DFT results

PBE+D3(BJ) predicts that SnTiS₂Se₂ (Pm) has a lowest optical phonon at the zone centre (negative if imaginary) of 65.02 cm⁻¹.

DFT (LDA) predicts that an isolated sheet of BiSbTe₃ (P2/m) (1 layer) has an electron affinity of 4.3 eV.